DFT results

| crystal | symmetry | theory | result | experiment |
|---|---|---|---|---|
| PbCdTe2 | R3m, rhombohedral | r²SCAN | CBM effective mass 0.50 mₑ | - |
| Nb2CN | C2/m, monoclinic | r²SCAN | density of states within about 0.4 eV of the Fermi energy 0.340 states/eV per atom | - |
| Sr2ZrRuO6 | C2/m, monoclinic | SevenNet-0 (machine-learned potential) | bulk modulus K 154 GPa | - |
| BaEu2MoO6 | Fm-3m | PBE+U | net magnetic moment μ 1.4 μB/atom | - |
| GeS2 | P42/nmc | vdW-DF-cx | bulk modulus K 40 GPa | GeS2 (amorphous): bulk modulus 13.5 GPa |
| Pt2NBr | P-4m2, tetragonal | r²SCAN | calculated bandgap 0.0 eV | - |
| GeSb2SeTe3 | Imm2 | LDA | V/N 30 A^3/atom | - |
| willemite-II Si3N4 | - | MACE-MPA-0+D3(BJ) (machine-learned potential) | total-energy difference E − E_P31c 85.64 meV atom⁻¹ | - |